First-principles data

a-Ta2O5 between two TiN(001) contacts (5.2 extra O/nm²), added N atom (bonded to 1 Ti at 1.77 Å and 1 Ta at 1.88 Å with an angle of 169°; 2.0 Å into the amorphous Ta2O5 from the electrode's outer plane) at N on O's site (2.0 Å into the amorphous Ta2O5 from the electrode's outer plane) in a stack; PBEsol ΔSCF on r2SCAN geometries (remark: atoms' shifts narrowly missed their lab check; one small model of the interface); core-level N 1s binding energy (from the Fermi level, calibrated to one measured line) 395.56 eV; core-level N 1s binding-energy shift (relative to the mean line inside the electrode without the defect) -1.91 eV; initial-state part of the N 1s shift (relative to the mean line inside the electrode without the defect) -2.07 eV; final-state (screening) part of the N 1s shift (relative to the mean line inside the electrode without the defect) 0.16 eV
CHOH adsorbed on Rh(100); rev-vdW-DF2; net Bader charge on the adsorbate -0.07 e; work function change on adsorption (one adsorbate per 1.16 nm²) 0.00 eV; highest harmonic wavenumber of the adsorbate 3252 cm-1
gas-phase dissociative ionization e⁻ + Pt(CO)3(SMe2) → Pt(CO)2(SMe2) + CO⁺ + 2 e⁻; PBE0-D3(BJ)//ωB97X-D3(BJ) (remark: not checked against measurements); thermochemical threshold energy at 0 K 14.79 eV
ZB GaAs, interstitial hydrogen atom neighboring substitutional oxygen on the arsenic site, μ_tot(q = +2) = 0 μB, μ_tot(q = +1) = 1 μB; DD-r2SCAN (remark: one charge is never the lowest (negative U); such values missed their lab check); relaxation energy (charge +2, from the geometry of charge +1) 0.54 eV; relaxation energy (charge +1, from the geometry of charge +2) 0.56 eV
elementary step CH2NH* → CH2N* + H* on the Al/Cu-terminated θ-CuAl2(101) surface; RPBE//rev-vdW-DF2 (remark: not checked against measurements); reaction energy (each species adsorbed separately) 0.37 eV
(0001)-oriented α-quartz SiO2 taken from a bare surface of siloxane bridges to a loading of 2.8 adsorbed HF per nm², removal of one surface atom as H2O(g), surface unit cell of 1.44 nm²; rev-vdW-DF2//r2SCAN+rVV10 (remark: not checked against measurements; a rebuilt layer, which a real surface needn't reach; an upper bound); removal energy (at the easiest site found, with any ligands taken from the surface) 1.90 eV
Te-substitutional Pb in freestanding ML 2H-MoTe2; dielectric-dependent range-separated hybrid r2SCAN (remark: the defect holds the carrier little better than the perfect sheet does; such values missed their lab check); transition level above valence band (-1/-2) 1.92 eV; transition level below conduction band (-1/-2) -0.02 eV; transition level relative to the vacuum level (-1/-2) -3.48 eV
the reaction CH3CH2OH* → CH2CH2OH* + H* on Ru(0001) precovered with 1.3 dmpd per nm², 1.59 nm² cell, dmpd: 2,4-dimethylpentadienyl; harmonic transition-state theory on RPBE//rev-vdW-DF2; log10 of the backward rate constant in s⁻¹ (300 °C, per site at unit coverages) 6.4
the reaction MoP(PF3)* → MoP* + PF3* on Mo/N-terminated β-Mo2N(001); harmonic transition-state theory on rev-vdW-DF2 (remark: this method missed its lab check on barriers; an earlier saddle may be higher; further bonds break past the saddle); log10 of the forward rate constant in s⁻¹ (200 °C) 7.5; log10 of the forward rate constant in s⁻¹ (300 °C) 8.4; log10 of the forward rate constant in s⁻¹ (400 °C) 9.1; log10 of the backward rate constant in s⁻¹ (300 °C, per site at unit coverages) 11.1
the reaction Mo(C6H6)* + O* → Mo* + cyclo[CH(O)CHCHCHCHCH]* on Mo(321); harmonic transition-state theory on r2SCAN+rVV10//rev-vdW-DF2 (remark: the same calculation in rev-vdW-DF2 missed its lab check on barriers; the barrier may be far too high, as the path may not begin at the reactant's lowest pose; the path's real top is probably higher; only an estimate, as no saddle converged); log10 of the backward rate constant in s⁻¹ (300 °C, per site at unit coverages) 5.2
monoclinic ZrO2 (P21/c), F on O's site next to interstitial F, charge -1, spin 1/2, on the O site with 3 Zr at a mean 2.09 Å, about C1 symmetry, nucleus: Zr with 6 O at 2.03 to 2.30 Å and 1 F at 2.34 Å, 3.42 Å from the atom with the most spin; hybrid DFT (HSE06) (remark: hardly checked against measurements for such a metal; much of the isotropic part may be the PAW potential's error; the isotropic part is numerically unsure by about 3 MHz; the orbital term is left out, and may be large; the isotropic part lacks core polarization); isotropic ⁹¹Zr hyperfine coupling a 6.57 MHz
bare Ta(110), N atom (in C6H14NSi; bonded to 2 C and Si) of reacted SiH3(NiPr2) (split into C6H14NSi (on Ta) and 3 × H (on Ta)), coverage 0.81 per nm²; RPBE ΔSCF on r2SCAN+rVV10 geometries (remark: its lab check passed, but had no case like this; other products may be lower); core-level N 1s binding energy (from the Fermi level, calibrated to one measured line) 397.56 eV
wurtzite GaN (P6_3mc), missing gallium atom neighboring substitutional indium on the gallium site, μ_tot(q = 0) = 3 μB, μ_tot(q = -1) = 2 μB; hybrid DFT (HSE06) (remark: the spin is unsure; the carrier changes its orbital on the way; such barriers missed their lab check, and real ones can be far lower); Marcus capture barrier (electron capture at charge 0) 0.85 eV; Marcus capture barrier (hole capture at charge -1) 0.34 eV
amorphous Ga-Zn-O with Ga:Zn = 1:5, O atom (bonded to 4 Zn at 1.87 to 2.07 Å), undefected host, quenched structure no. 4; r2SCAN with semicore states (remark: such values missed their lab check; a learned potential made the glass); quadrupole coupling C_Q of ¹⁷O -2.24 MHz
zinc-blende SiGe, missing silicon atom neighboring substitutional carbon on the silicon site, an ordered alloy, charge -1, Cs symmetry, local vibrational mode: the 3rd highest of 3; DFT (r2SCAN) (remark: the ground state's spin is unsure; the cell may be too small); share of the mode's kinetic energy (on the defect's C) 0.92; share of the mode's kinetic energy (on a Ge 2.11 Å from the defect's C) 0.03; angle of the motion from a ⟨111⟩ direction (for the defect's C) 8 degrees
free-standing (111) slab of nonpolar orthorhombic (Pbcn) HfO2 with 5 cation layers, indexed with a = 4.9 Å, b = 5.7 Å, c = 5.2 Å, clean slab biaxially strained by -1.5%; LDA on r2SCAN+rVV10 geometries (remark: not checked against measurements; it may have no barrier to the lower form; only metastable); surface energy (mean of both faces, relative to the equally strained crystal) 1.62 J/m2; energy relative to the bulk monoclinic (P21/c) phase without strain 657.6 meV per cation; magnitude of the difference between its faces' vacuum levels 0.13 eV
amorphous Al2O3 slab bearing 7.2 OH per square nanometer of surface, gain peak (mostly the O-H stretch of OH bonded to Al and Hf) in the infrared difference spectrum (after less before, reacting groups only, field normal to the surface, 20 cm-1 line width) of the step O-H* + HfCl4 → O-HfCl3* + HCl, 1.1 nm² supercell; r2SCAN+rVV10 (remark: such values missed their lab check in r2SCAN+rVV10; one small patch, and a learned potential made the glass; other bonds also changed, which the equation doesn't show; the product may have lower forms); harmonic wavenumber 3828 cm-1
bare NiAl(110), ordered monolayer of the thiol C4H10S (R-SH → RS* + ½ H2, R = butyl), 4.33 molecules per nm², 1 per cell; BEEF-vdW on rev-vdW-DF2 geometries (remark: this kind of calculation missed its lab check; such changes were mostly too negative); change in work function on coating -1.20 eV
the gas-phase ligand exchange Mo(CH2CHCH2)Cp(CO)2 + AlI3 → MoCpI(CO)2 + Al(CH2CHCH2)I2; ωB97M-V//ωB97X-D3(BJ) (remark: not checked against measurements); transition-state enthalpy at 298 K (relative to the separated reactants, singlet path, step 1 of 2) 29.6 kJ/mol
amorphous In-Ga oxide (In:Ga = 1:5), O atom (bonded to 2 Ga; to 3 Ga without the defect; 2.31 Å from the defect) at an O vacancy (charge +2; the missing O was bonded to 3 Ga; nearest metals Ga at 1.6 Å, Ga at 2.4 Å, Ga at 3.1 Å, In at 3.3 Å and Ga at 3.6 Å); HSE06 on r2SCAN geometries (remark: such values missed their lab check; a learned potential made the glass; includes a lasting rearrangement of the glass; the sign means little, as η is near 1); quadrupole coupling C_Q of ¹⁷O -5.81 MHz
gaseous Ru(CO)3(PH3), name: tricarbonyl(phosphine)ruthenium; CCSD(T)//ωB97X-D3(BJ) (remark: not checked against measurements); vertical ionization energy 7.89 eV; adiabatic ionization energy 7.01 eV; vertical electron affinity 0.83 eV; adiabatic electron affinity 1.38 eV; anion vertical detachment energy 2.39 eV
loss of H⁺ from [Co(CH2N5)(H2O)5]²⁺ to form [Co(CH2N5)(OH)(H2O)4]⁺ in aqueous solution, ligand, in any protonation state: 5-aminotetrazolate; r2SCAN-D4/SMD//B3LYP-D4 with no outer waters and a literature proton hydration energy (remark: the same calculation in ωB97M-V/SMD missed its lab check; the method's mean absolute error on like measurements is 4.0 log units; a ligand is largely a radical, so the oxidation state is only formal; a structure keeps a stray imaginary mode); pKa at 25 °C -3.5
fluorinated silicate glass (SiOF) containing 7 at.% F (Si36F8O68 cell), reaction Si-O + H2S → Si-SH + H-O of one molecule with one Si-O bond, Si–O site (1.63 Å, chosen for a low product energy), transition state: attacked Si bonded to 4 O, leaving O to 2 Si, angle 128° relative to the bond; r2SCAN+rVV10 (remark: the glass is a bond-switching model); distance from the attacked Si to the leaving O 1.81 Å; distance from the attacked Si to the molecule's S 2.26 Å; distance from the molecule's S to the transferred H 2.46 Å; distance from the leaving O to the transferred H 0.99 Å
N atoms adsorbed on the η2-phase CuAl (001) surface, Al/Cu-terminated, in the b < c < a cell setting, 1.23 nm² surface supercell; RPBE//rev-vdW-DF2 (remark: not checked against measurements; the surface itself rearranges; may be far too high, as forms that rebuild the surface were set aside); mean formation energy per adsorbate (8.1 per nm², against N2(g)) -0.34 eV